Computed values

HSE06 on r2SCAN geometries gives an In atom (neighbours O at 2.15, 2.15, 2.23, 2.24 and 2.32 Å; nearest metal Ga at 2.98 Å; 2.12 Å from the defect) with the most spin in its sphere at an O vacancy (charge +1; the missing O was bonded to 2 In and 2 Zn; nearest metals Zn at 1.7 Å, In at 2.1 Å, In at 2.2 Å, Zn at 2.9 Å and Zn at 3.4 Å) in amorphous In-Ga-Zn oxide (In:Ga:Zn = 5:1:3) (remark: not checked against measurements; a learned potential made the glass; the structure isn't a minimum in HSE06; it may ionize in a larger cell; this method's Ga and In couplings were 30 to 70% too small in two measured radicals; the isotropic part lacks core polarization; this form is never the stable one in HSE06) an A_iso(¹¹⁵In) of 1602 MHz, a ¹¹⁵In A-tensor principal value (smallest by absolute value) of 1551 MHz, a principal ¹¹⁵In hyperfine coupling constant of intermediate magnitude of 1557 MHz and a principal value of A(¹¹⁵In) with the largest magnitude of 1697 MHz.

HSE06 on r2SCAN geometries gives an In atom (neighbours O at 2.09, 2.10, 2.16, 2.19 and 2.23 Å; nearest metal Ga at 3.16 Å; 2.49 Å from the defect) at an O vacancy (charge +1; the missing O was bonded to 3 In and 1 Ga; nearest metals Ga at 1.8 Å, In at 2.4 Å, In at 2.5 Å, In at 2.6 Å and Zn at 3.0 Å) in amorphous phase of In-Ga-Zn-O with 1:3:2 cation stoichiometry (remark: not checked against measurements; a learned potential made the glass; this method's Ga and In couplings were 30 to 70% too small in two measured radicals; the isotropic part lacks core polarization; this form is never the stable one in HSE06) an A_iso(¹¹⁵In) of 125 MHz, a ¹¹⁵In A-tensor principal value (smallest by absolute value) of 120 MHz, a principal ¹¹⁵In hyperfine coupling constant of intermediate magnitude of 120 MHz and a principal value of A(¹¹⁵In) with the largest magnitude of 134 MHz.

LAK on r2SCAN geometries predicts that an In atom (neighbours O at 2.09, 2.12 and 2.13 Å; nearest metal Zn at 2.94 Å; 2.29 Å from the defect) with the most spin in its sphere at an O vacancy holding one H (charge 0; as H on metal; the missing O was bonded to 2 In and 2 Zn; nearest metals Zn at 1.9 Å, Zn at 2.1 Å, In at 2.1 Å, In at 2.3 Å and In at 3.7 Å) in amorphous In-Ga-Zn oxide (In:Ga:Zn = 5:1:6) (remark: not checked against measurements; a learned potential made the glass; the isotropic part lacks core polarization; this form is never the stable one in HSE06) has an A_iso(¹¹⁵In) of 1885 MHz, a ¹¹⁵In A-tensor principal value (smallest by absolute value) of 1816 MHz, a principal ¹¹⁵In hyperfine coupling constant of intermediate magnitude of 1821 MHz and a principal value of A(¹¹⁵In) with the largest magnitude of 2019 MHz.

r²SCAN gives an In atom (neighbours O at 2.06, 2.12, 2.13, 2.18 and 2.20 Å; nearest metal Ga at 3.01 Å; 4.63 Å from the defect) at an O vacancy (charge +1; the missing O was bonded to 2 Ga and 1 Zn; nearest metals Ga at 1.7 Å, Ga at 1.9 Å, Zn at 2.3 Å, Ga at 3.6 Å and In at 3.8 Å) in amorphous InGaZnO₄ with a low mass density of 4.75 g cm⁻³ (remark: not checked against measurements; a learned potential made the glass; this method's Ga and In couplings were 30 to 70% too small in two measured radicals; the isotropic part lacks core polarization; this form is never the stable one in HSE06) an A_iso(¹¹⁵In) of 152 MHz, a ¹¹⁵In A-tensor principal value (smallest by absolute value) of 147 MHz, a principal ¹¹⁵In hyperfine coupling constant of intermediate magnitude of 148 MHz and a principal value of A(¹¹⁵In) with the largest magnitude of 162 MHz.

LAK on r2SCAN geometries gives an In atom (neighbours O at 2.08, 2.12, 2.16, 2.16 and 2.22 Å; nearest metal Zn at 3.03 Å; 3.17 Å from the defect) at interstitial H (charge 0; as H on metal; nearest metals Zn at 1.7 Å, In at 2.0 Å, Zn at 3.1 Å, In at 3.2 Å and Ga at 3.3 Å) in amorphous phase of In-Ga-Zn-O with 2:1:2 cation stoichiometry (remark: a learned potential made the glass; the structure isn't a minimum in HSE06; the isotropic part lacks core polarization; this form is never the stable one in HSE06) an A_iso(¹¹⁵In) of -66.3 MHz, a ¹¹⁵In A-tensor principal value (smallest by absolute value) of -64.1 MHz, a principal ¹¹⁵In hyperfine coupling constant of intermediate magnitude of -65.6 MHz and a principal value of A(¹¹⁵In) with the largest magnitude of -69.2 MHz.

HSE06 on r2SCAN geometries predicts that an In atom (neighbours O at 2.12, 2.13, 2.21, 2.25, 2.25 and 2.35 Å; nearest metal Zn at 2.87 Å; 4.93 Å from the defect) at an O vacancy (charge +1; the missing O was bonded to 1 In, 1 Ga and 1 Zn; nearest metals Ga at 1.8 Å, In at 2.3 Å, Zn at 2.6 Å, Ga at 3.4 Å and Zn at 3.5 Å) in amorphous phase of In-Ga-Zn-O with 2:1:1 cation stoichiometry (remark: not checked against measurements; a learned potential made the glass; it may ionize in a larger cell; this method's Ga and In couplings were 30 to 70% too small in two measured radicals; the isotropic part lacks core polarization; this form is never the stable one in HSE06) has an A_iso(¹¹⁵In) of 112 MHz, a ¹¹⁵In A-tensor principal value (smallest by absolute value) of 109 MHz, a principal ¹¹⁵In hyperfine coupling constant of intermediate magnitude of 110 MHz and a principal value of A(¹¹⁵In) with the largest magnitude of 118 MHz.

r²SCAN gives an In atom (neighbours O at 2.05, 2.07, 2.23 and 2.52 Å; nearest metal Ga at 2.96 Å; 2.4 Å from the defect) with the most spin in its sphere at an O vacancy holding one H (charge 0; as H on metal; the missing O was bonded to 2 In, 1 Ga and 1 Zn; nearest metals Ga at 1.9 Å, In at 2.4 Å, Zn at 2.5 Å, In at 2.6 Å and In at 3.6 Å) in amorphous phase of In-Ga-Zn-O with 3:2:1 cation stoichiometry (remark: not checked against measurements; a learned potential made the glass; it may ionize in a larger cell; this method's Ga and In couplings were 30 to 70% too small in two measured radicals; the isotropic part lacks core polarization; this form is never the stable one in HSE06) an A_iso(¹¹⁵In) of 5119 MHz, a ¹¹⁵In A-tensor principal value (smallest by absolute value) of 5019 MHz, a principal ¹¹⁵In hyperfine coupling constant of intermediate magnitude of 5022 MHz and a principal value of A(¹¹⁵In) with the largest magnitude of 5315 MHz.

HSE06 on r2SCAN geometries predicts that an In atom (neighbours O at 2.10, 2.11, 2.17, 2.19 and 2.20 Å; nearest metal Zn at 2.90 Å; 5.07 Å from the defect) at an O vacancy (charge +1; the missing O was bonded to 1 In and 3 Zn; nearest metals Zn at 1.9 Å, Zn at 2.5 Å, In at 2.5 Å, Zn at 2.7 Å and Zn at 3.0 Å) in amorphous In-Zn-O with In:Zn = 1:2 (remark: not checked against measurements; a learned potential made the glass; this method's Ga and In couplings were 30 to 70% too small in two measured radicals; the isotropic part lacks core polarization; this form is never the stable one in HSE06) has an A_iso(¹¹⁵In) of 35.7 MHz, a ¹¹⁵In A-tensor principal value (smallest by absolute value) of 34.0 MHz, a principal ¹¹⁵In hyperfine coupling constant of intermediate magnitude of 34.1 MHz and a principal value of A(¹¹⁵In) with the largest magnitude of 39.1 MHz.

HSE06 on r2SCAN geometries gives an In atom (neighbours O at 2.04, 2.06, 2.14, 2.28 and 2.30 Å; nearest metal Ga at 3.29 Å; 5.08 Å from the defect) at an O vacancy (charge +1; the missing O was bonded to 1 In and 2 Ga; nearest metals Ga at 2.1 Å, Ga at 2.5 Å, In at 2.6 Å, In at 3.3 Å and Ga at 3.3 Å) in amorphous In-Ga-O with In:Ga = 2:1 (remark: not checked against measurements; a learned potential made the glass; it may ionize in a larger cell; this method's Ga and In couplings were 30 to 70% too small in two measured radicals; the isotropic part lacks core polarization; this form is never the stable one in HSE06) an A_iso(¹¹⁵In) of 254 MHz, a ¹¹⁵In A-tensor principal value (smallest by absolute value) of 250 MHz, a principal ¹¹⁵In hyperfine coupling constant of intermediate magnitude of 250 MHz and a principal value of A(¹¹⁵In) with the largest magnitude of 261 MHz.

HSE06 on r2SCAN geometries gives an In atom (neighbours O at 2.13, 2.13, 2.20, 2.21, 2.21 and 2.38 Å; nearest metal Zn at 2.94 Å; 4.74 Å from the defect) at an O vacancy (charge +1; the missing O was bonded to 1 Ga and 2 Zn; nearest metals Ga at 1.8 Å, Zn at 2.0 Å, Zn at 2.4 Å, Zn at 3.5 Å and Zn at 3.7 Å) in amorphous phase of In-Ga-Zn-O with 1:1:2 cation stoichiometry (remark: not checked against measurements; a learned potential made the glass; this method's Ga and In couplings were 30 to 70% too small in two measured radicals; the isotropic part lacks core polarization; this form is never the stable one in HSE06) an A_iso(¹¹⁵In) of 78.7 MHz, a ¹¹⁵In A-tensor principal value (smallest by absolute value) of 74.6 MHz, a principal ¹¹⁵In hyperfine coupling constant of intermediate magnitude of 75.0 MHz and a principal value of A(¹¹⁵In) with the largest magnitude of 86.6 MHz.

r²SCAN gives an In atom (neighbours O at 2.16, 2.19, 2.22, 2.22, 2.25 and 2.31 Å; nearest metal Zn at 3.33 Å; 5.82 Å from the defect) at an O vacancy (charge +1; the missing O was bonded to 4 In; nearest metals In at 1.9 Å, In at 2.2 Å, In at 2.7 Å, In at 2.7 Å and Zn at 3.1 Å) in amorphous In-Zn-O with In:Zn = 1:1 (remark: not checked against measurements; a learned potential made the glass; it may ionize in a larger cell; this method's Ga and In couplings were 30 to 70% too small in two measured radicals; the isotropic part lacks core polarization; this form is never the stable one in HSE06) an A_iso(¹¹⁵In) of 103 MHz, a ¹¹⁵In A-tensor principal value (smallest by absolute value) of 102 MHz, a principal ¹¹⁵In hyperfine coupling constant of intermediate magnitude of 102 MHz and a principal value of A(¹¹⁵In) with the largest magnitude of 106 MHz.

HSE06 on r2SCAN geometries predicts that an In atom (neighbours O at 2.04, 2.16 and 2.16 Å; nearest metal Ga at 2.88 Å; 1.89 Å from the defect) with the most spin in its sphere at an O vacancy (charge +1; the missing O was bonded to 1 In, 1 Ga and 1 Zn; nearest metals In at 1.9 Å, Zn at 2.0 Å, Ga at 2.6 Å, Ga at 3.7 Å and Ga at 3.9 Å) in amorphous phase of In-Ga-Zn-O with 1:2:1 cation stoichiometry (remark: not checked against measurements; a learned potential made the glass; this method's Ga and In couplings were 30 to 70% too small in two measured radicals; the isotropic part lacks core polarization; this form is never the stable one in HSE06) has an A_iso(¹¹⁵In) of 5929 MHz, a ¹¹⁵In A-tensor principal value (smallest by absolute value) of 5815 MHz, a principal ¹¹⁵In hyperfine coupling constant of intermediate magnitude of 5817 MHz and a principal value of A(¹¹⁵In) with the largest magnitude of 6155 MHz.

r²SCAN predicts that an In atom (neighbours O at 2.12, 2.14, 2.15 and 2.23 Å; nearest metal Zn at 3.12 Å; 2.04 Å from the defect) with the most spin in its sphere at an O vacancy (charge +1; the missing O was bonded to 2 In and 1 Zn; nearest metals Zn at 2.0 Å, In at 2.0 Å, In at 2.0 Å, In at 3.6 Å and Zn at 3.6 Å) in amorphous In-Zn oxide (In:Zn = 2:1) (remark: not checked against measurements; a learned potential made the glass; the structure isn't a minimum in HSE06; it may ionize in a larger cell; this method's Ga and In couplings were 30 to 70% too small in two measured radicals; the isotropic part lacks core polarization; this form is never the stable one in HSE06) has an A_iso(¹¹⁵In) of 4033 MHz, a ¹¹⁵In A-tensor principal value (smallest by absolute value) of 3946 MHz, a principal ¹¹⁵In hyperfine coupling constant of intermediate magnitude of 3949 MHz and a principal value of A(¹¹⁵In) with the largest magnitude of 4205 MHz.

HSE06 on r2SCAN geometries gives an In atom (neighbours O at 2.07, 2.12, 2.14, 2.14 and 2.14 Å; nearest metal Ga at 3.29 Å; 4.64 Å from the defect) at an O vacancy (charge +1; the missing O was bonded to 3 Ga; nearest metals Ga at 1.6 Å, Ga at 1.8 Å, Ga at 2.4 Å, Ga at 3.6 Å and Ga at 3.7 Å) in amorphous phase of In-Ga-Zn-O with 1:4:1 cation stoichiometry (remark: not checked against measurements; a learned potential made the glass; this method's Ga and In couplings were 30 to 70% too small in two measured radicals; the isotropic part lacks core polarization; this form is never the stable one in HSE06) an A_iso(¹¹⁵In) of 60.9 MHz, a ¹¹⁵In A-tensor principal value (smallest by absolute value) of 57.9 MHz, a principal ¹¹⁵In hyperfine coupling constant of intermediate magnitude of 58.4 MHz and a principal value of A(¹¹⁵In) with the largest magnitude of 66.3 MHz.

HSE06 on r2SCAN geometries predicts that an In atom (neighbours O at 2.14, 2.19, 2.21, 2.25 and 2.34 Å; nearest metal Ga at 3.04 Å; 2.11 Å from the defect) at an O vacancy (charge +1; the missing O was bonded to 1 In and 2 Ga; nearest metals Ga at 1.7 Å, In at 2.1 Å, Ga at 2.4 Å, Ga at 2.7 Å and Ga at 3.5 Å) in amorphous In-Ga-O with In:Ga = 3:1 (remark: not checked against measurements; a learned potential made the glass; this method's Ga and In couplings were 30 to 70% too small in two measured radicals; the isotropic part lacks core polarization; this form is never the stable one in HSE06) has an A_iso(¹¹⁵In) of 1343 MHz, a ¹¹⁵In A-tensor principal value (smallest by absolute value) of 1293 MHz, a principal ¹¹⁵In hyperfine coupling constant of intermediate magnitude of 1295 MHz and a principal value of A(¹¹⁵In) with the largest magnitude of 1442 MHz.

LAK on r2SCAN geometries gives an In atom (neighbours O at 2.13, 2.13, 2.14, 2.17 and 2.19 Å; nearest metal In at 3.22 Å; 4.53 Å from the defect) at an O vacancy (charge +1; the missing O was bonded to 2 Ga and 1 Zn; nearest metals Ga at 1.8 Å, Zn at 2.0 Å, In at 2.5 Å, Ga at 3.0 Å and Zn at 3.2 Å) in amorphous phase of In-Ga-Zn-O with 2:3:1 cation stoichiometry (remark: not checked against measurements; a learned potential made the glass; it may ionize in a larger cell; the isotropic part lacks core polarization; this form is never the stable one in HSE06) an A_iso(¹¹⁵In) of 147 MHz, a ¹¹⁵In A-tensor principal value (smallest by absolute value) of 144 MHz, a principal ¹¹⁵In hyperfine coupling constant of intermediate magnitude of 144 MHz and a principal value of A(¹¹⁵In) with the largest magnitude of 153 MHz.